Calculated properties

With HSE06, we obtain for migration of the Zn_Ga–Va_Ga pair in zinc-blende GaP (path: the lowest for long-range travel, charge -4) (remark: the pair may not be bound; not checked against measurements) a migration barrier of 2.05 eV.
Calculations on dissolved Ir in NiSi (Pnma) (rich limits set by the pure elements or spontaneous vacancies, ignoring other compounds) with optB86b-vdW on r2SCAN geometries (remark: the same calculation in r2SCAN missed its lab check; this route is in doubt) yield an equilibrium activation energy of diffusion by Si vacancies, from its most stable site (Ni-rich) of 2.80 eV and an equilibrium activation energy of diffusion by Si vacancies, from its most stable site (Si-rich) of 5.74 eV.
Calculations on a surface O atom (bonded to 2 Hf, and to Zr of the adsorbate; 0.6 Å below the adsorbate-free surface's top heavy atom) beside the adsorbed product of the step O-H* + O-Zr(OH)3* → (O)2Zr(OH)2* + H2O (earlier: ZrCl4 binds at O-H and loses Cl as HCl, then H2O replaces the grafted group's Cl with OH, releasing HCl (three times)) on hydroxylated monoclinic HfO2(-111), with 2.3 terminal OH and 2.3 bridging OH per nm² (coverage 0.76 per nm²) with r2SCAN+rVV10 (remark: the product may have lower forms) yield a shortest bond length O-Hf of 2.07 Å, a longest bond length O-Hf of 2.25 Å and a bond length O-Zr (to the adsorbate) of 1.95 Å.
With HSE06, we obtain for a Mg substitutional on Zr paired with a Nb substitutional on Zr in baddeleyite (ZrO₂) (charge -2, spin 1/2, about C1 symmetry, nucleus: Zr with 7 O at 2.06 to 2.28 Å, 3.44 Å from the atom with the most spin) (remark: hardly checked against measurements for such a metal; the isotropic part lacks core polarization) an axial ⁹¹Zr hyperfine coupling b (A∥ = a + 2b) of 0.50 MHz.
With HSE06 on r2SCAN geometries, we obtain for an O atom (bonded to 3 In and 1 Zn; 3.38 Å from the defect) at an O vacancy (charge 0; the missing O was bonded to 2 In and 2 Zn; nearest metals Zn at 1.6 Å, Zn at 1.8 Å, In at 1.8 Å, In at 2.5 Å and Zn at 3.7 Å) in amorphous multicomponent oxide with In, Ga and Zn cations in a mole ratio of 3:1:1 (remark: such values missed their lab check; a learned potential made the glass) a quadrupole coupling C_Q of ¹⁷O of -1.33 MHz.
Calculations on a C substitutional on O paired with a vacant O site in α-Al₂O₃ (R3̄c, No. 167) (net spin 0 μB at charge 0 and 1 μB at charge -1) with r2SCAN (remark: a lower electronic state was found; such energies were too low in their lab check) yield a vertical emission energy if radiative (electron capture at charge 0) of 1.62 eV, a vertical photoionization energy (electron release from charge -1) of 4.34 eV, a vertical emission energy if radiative (hole capture at charge -1) of 2.81 eV and a vertical photoionization energy (hole release from charge 0) of 5.53 eV.
Calculations on the reaction Ni* + 2 F* + HBr(g) → Ni vacancy + NiFBr(g) + HF(g) at a top Ni atom (originally bonded to 5 F) on NiF₂(110) surface (1.20 nm² cell) with RPBE//r2SCAN+rVV10 (remark: r2SCAN+rVV10 missed its lab check on which materials etch) yield an overall reaction energy per atom removed of 2.00 eV.
With rev-vdW-DF2, we obtain for the reaction Al(CH₃)ClI* → AlClI* + CH₃* on Al/Cu-terminated θ-CuAl₂(101) (remark: this method missed its lab check) an activation barrier from the adsorbed reactant of 0.56 eV and an energy of the transition state relative to the gas-phase reactant of -1.01 eV.
Calculations on a Ga atom (bonded to 6 O at 1.91 to 2.30 Å) in amorphous Ga2O3 (defect-free, quenched sample 7) with LAK on r2SCAN geometries (remark: such values missed their lab check; a learned potential made the glass; the sign means little, as η is near 1) yield a quadrupole coupling C_Q of ⁷¹Ga of 11.7 MHz.
Calculations on interstitial O near the interface of amorphous Al2O3 on amorphous SiO2 (4.7 Å into the amorphous Al2O3 from interface 1, bonded to 2 Al + 1 O at charge +1, bonded to 3 Al at charge -2) with HISS (remark: one site in one model; includes a wider rearrangement of the stack; the defect moves or rebonds away from this site; not converged with the cell's size; its depth differs with its charge; the same calculation in HSE06 missed its lab check) yield an effective correlation energy U (charge -1) of -1.07 eV.
With HSE06, we obtain for a Ru substitutional on Ti in tetragonal SrTiO₃ (I4/mcm, No. 140) (net spin 3 μB at charge +1 and 2 μB at charge 0) (remark: depends on the cell's size; may include a distortion of the host itself; such values missed their lab check) a relaxation energy (charge +1, from the geometry of charge 0) of 0.88 eV, a Huang Rhys factor (charge +1, from the geometry of charge 0) of 15, an effective phonon energy (charge +1, along the +1/0 configuration coordinate) of 47 meV, a relaxation energy (charge 0, from the geometry of charge +1) of 0.89 eV, a Huang Rhys factor (charge 0, from the geometry of charge +1) of 15 and an effective phonon energy (charge 0, along the +1/0 configuration coordinate) of 50 meV.
With ωB97M-V/SMD//B3LYP-D4, we obtain for the first intermediate in the aqueous cleavage of the Si-Si bond of Si(SiH3)(OH)2-SiH3 (a cluster model of silicon) by F⁻ (6 further explicit waters, etchant at 1 mol/L, associative path; at this point: adduct) a Si-Si Wiberg bond order (bond to the leaving group) of 0.80, an intrinsic atomic orbital charge on the central Si of 1.22 e, an intrinsic atomic orbital charge on the leaving Si of 0.18 e and a Si-F Wiberg bond order (new bond) of 0.38.
With r2SCAN + T-matrix and Boltzmann transport, we obtain for a Cu substitutional on Ga in GaSb-I (charge -2, no free-carrier scattering, 1e20 defects/cm³) (remark: this method missed its lab check on dopants that give free carriers) a lattice thermal conductivity at 300 K (with only the defect's mass change) of 36.1 W/(m K).
With ωB97M-V/SMD//B3LYP-D4, we obtain for the first transition state in the aqueous cleavage of the Si-Si bond of SiH3-SiH3 (a cluster model of silicon) by HF2⁻ (4 further explicit waters, etchant at 1 mol/L, associative path; at this point: Si-F forms) a Si-Si Wiberg bond order (bond to the leaving group) of 1, an intrinsic atomic orbital charge on the central Si of 0.47 e, an intrinsic atomic orbital charge on the leaving Si of 0.37 e and a Si-F Wiberg bond order (forming bond) of 0.15.
With RPBE + transition-state theory with r2SCAN vibrations, we obtain for Al6Re (Cmcm) (0.2 at.% excess Al) (remark: the same calculation in r2SCAN missed its lab check on diffusion in compounds; a lower path may exist; may not be converged with the cell's size) a Arrhenius activation energy at 300 °C of the net-transport (not tracer) diffusivity of whole formula units (along a) of 4.01 eV, a log10 of the net-transport (not tracer) diffusivity of whole formula units in cm²/s at 100 °C (along a) of -55.6, a log10 of the net-transport (not tracer) diffusivity of whole formula units in cm²/s at 300 °C (along a) of -36.7 and a log10 of the net-transport (not tracer) diffusivity of whole formula units in cm²/s at 400 °C (along a) of -31.4.
Calculations on Ge-Si bond oxidation in an aqueous medium with HO₂⁻ as the oxidant (SiGe represented by a Ge(OH)F₂-SiH₃ cluster) (3 further explicit waters, etchant at 1 mol/L, an alternative to the lowest path found, multistep oxidation) with ωB97M-V/SMD//B3LYP-D4 (remark: this method missed its lab check; rough, as a constrained structure stands in for a saddle; ωB97M-V's barriers for Ge and SiGe are far above those from measured etch rates) yield a Gibbs energy barrier at 25 °C (largest rise from the reactants or any minimum reached first) of 90.8 kJ/mol.
With r2SCAN with half a core hole, we obtain for an O atom (neighbours Ga at 1.81 Å (which has 4 O), Zn at 1.92 Å (4 O), Zn at 1.97 Å (4 O); 2.63 Å from the defect) at an O vacancy (charge +2; the missing O was bonded to 2 Ga and 2 Zn; nearest metals Ga at 2.0 Å, Zn at 2.4 Å, Ga at 2.8 Å, Zn at 2.9 Å and Zn at 3.3 Å) in amorphous multicomponent oxide with In, Ga and Zn cations in a mole ratio of 1:4:1 (1 eV broadening, energy scale calibrated to ZnO's measured peak) (remark: not checked against measurements; a learned potential made the glass) a peak cross-section of the O K-edge absorption (1st of 6 peaks) of 0.94 Mb, a peak cross-section of the O K-edge absorption (2nd of 6 peaks) of 0.91 Mb, a peak cross-section of the O K-edge absorption (3rd of 6 peaks) of 0.96 Mb, a peak cross-section of the O K-edge absorption (4th of 6 peaks) of 0.98 Mb, a peak cross-section of the O K-edge absorption (5th of 6 peaks) of 0.56 Mb and a peak cross-section of the O K-edge absorption (6th of 6 peaks) of 0.59 Mb.
Calculations on a near-interface O vacancy with incorporated H in the HfO₂/Si(001) stack (1.1 Å into the amorphous HfO2 from interface 1, the upper (001) face of Si against HfO2) with HSE06 (remark: one site in one model; one charge is only metastable; this method missed its lab check) yield a transition level above valence band of Si (+1/0) of 1.53 eV.
With HSE06-D3(BJ)//r2SCAN+rVV10 with a CCSD(T) cluster correction, we obtain for the etch step (*O)2SiF2 + HCl(g) + NH3(g) → (*O)SiClF2 + *OH + NH3(g) (HCl breaking the Si-O back bond, with NH3 as the proton's relay; once the site has reacted with 1 HF) on α-cristobalite SiO2(101) with 4.9 single silanols per nm² (1.63 nm² cell) (remark: r2SCAN+rVV10 missed its lab check on barriers; a better way to the gas may need less; a higher saddle may lie on the way; a proton is already shared or passed in the adsorbed state; the saddle covers only a later part of the step) an overall barrier (largest rise from any state to a later one, desorption included) of 2.04 eV.
Calculations on an Au substitutional on Zn in wurtzite ZnO (net spin 1 μB at charge 0 and 0 μB at charge -1) with DD-r2SCAN (remark: such values missed their lab check) yield an emission width at 0 K (hole capture at charge -1) of 0.35 eV.
With RPBE, we obtain for Si diffusion along the coincidence interface of Cu(111) with Si-terminated 3C-SiC(111) (matched at 13:9 surface cells, rotated by 13.9°, SiC strained by -1.4% and -1.4%) (remark: the same calculation in r2SCAN missed its lab check; an idealized interface) a migration barrier of the pair of substitutional Si and a vacancy on Cu sites (along [-101]) of 0.84 eV and a migration barrier of the pair of substitutional Si and a vacancy on Cu sites (along [1-21]) of 0.84 eV.
Calculations on a C atom (bonded to 2 H, C and Al; one of 3 alike) of intact adsorbed AlEt3 on β-Si₃N₄ (0001) covered by 6.0 F and 6.0 NH per square nanometre (coverage 0.67 per nm²) with r2SCAN ΔSCF on r2SCAN+rVV10 geometries (remark: its lab check passed, but had no case like this; at best metastable, as a reacted form is lower) yield a core-level C 1s binding energy (from the vacuum level of the adsorbate-free surface, calibrated to one measured line) of 288.20 eV.
Calculations on a substitutional Te impurity paired with a substitutional Te impurity in diamond cubic Si (charge +1, spin 1/2, about C3v symmetry) with PBEsol on HSE06 geometries (remark: probably depends on the cell's size) yield a net spin on all the Si atoms of 0.95 electrons and a net spin on all the Te atoms of 0.04 electrons.
With r2SCAN, we obtain for an O atom (bonded to 1 In and 2 Ga; 2.02 Å from the defect) at interstitial H (charge +1; as a hydroxyl; nearest metals In at 2.5 Å, Ga at 2.7 Å, In at 2.7 Å, In at 2.8 Å and Ga at 2.9 Å) in a-In-Ga-O (cation ratio In:Ga = 1:1) (remark: not checked against measurements; a learned potential made the glass; without the cell's charged background, about 0.2 eV higher per unit of positive charge; with the core hole its sign may differ) an initial-state O 1s binding-energy shift (relative to its element's mean in the defect-free film) of -0.07 eV and an initial-state O 1s binding-energy shift (relative to the same atom without the defect) of 0.26 eV.